When the neutral C interstitial (C_i) in Pd3Pt4Ru [I4/mmm, tetragonal] (32 atoms per supercell) is calculated with r2SCAN, the electronic density of states near the Fermi level (within about 0.4 eV) is 1.295 states/eV per atom.
When CuSbSr [P63/mmc, hexagonal] is calculated with r2SCAN, the electronic density of states near the Fermi level (within about 0.4 eV) is 0.185 states/eV per atom.
When Ca substituting for Rh in Ti2Rh [I4/mmm] (11.1% Ca) is calculated with PBEsol, the electronic density of states near the Fermi level (within about 0.4 eV) is 0.826 states/eV per atom.
When Co3Ru3TiW [P-4m2, tetragonal] is calculated with r2SCAN, the electronic density of states near the Fermi level (within about 0.4 eV) is 1.035 states/eV per atom.
We ran HSE06 on the neutral Al self-interstitial (Al_i) in Al4CuIr3La2 [C222, orthorhombic] (30 atoms per supercell) and found that its electronic density of states near the Fermi level (within about 0.4 eV) is 0.486 states/eV per atom.
We ran HSE06 on a neutral Au vacancy defect (Vac_Au) in Al7Au [Fm-3m, cubic] (64 atoms per supercell) and found that its electronic density of states near the Fermi level (within about 0.4 eV) is 0.305 states/eV per atom.
When a neutral Zr vacancy (site 1 of 3) in Hf2Zr5C7 [R-3m] (42-atom cell) is calculated with r2SCAN, the electronic density of states near the Fermi level (within about 0.4 eV) is 0.264 states/eV per atom.
When AlCNb2 MAX phase is calculated with LDA, the electronic density of states near the Fermi level (within about 0.4 eV) is 0.366 states/eV per atom.
We ran r2SCAN+SOC on a neutral C vacancy (next to 1 Hf and 5 Ta) in HfTa3C4 [I4/mmm] (32-atom cell) and found that its electronic density of states near the Fermi level (within about 0.4 eV) is 0.294 states/eV per atom.
When C2N3Zr5 [I4/mmm, tetragonal] is calculated with BEEF-vdW, the electronic density of states near the Fermi level (within about 0.4 eV) is 0.278 states/eV per atom.
We ran PBEsol on Ga2Sn2Y3 [C2/m, monoclinic] and found that its electronic density of states near the Fermi level (within about 0.4 eV) is 0.590 states/eV per atom, its VRH shear modulus G is 39.24 GPa, its Young's modulus (Voigt–Reuss–Hill average) is 99.89 GPa, its maximum phonon frequency at Γ (simulation cell) is 252.7 1/cm, its Poisson's ratio (Voigt–Reuss–Hill average) is 0.273 and its polycrystalline longitudinal elastic wave velocity vl is 4.437 km/s.
We ran r2SCAN+SOC on Hf substituting for Sc (Hf_Sc) (14-fold site) in Pd2PtSc4Zn [R-3m, rhombohedral] (on 1 of 16 sublattice sites) and found that its electronic density of states near the Fermi level (within about 0.4 eV) is 0.664 states/eV per atom.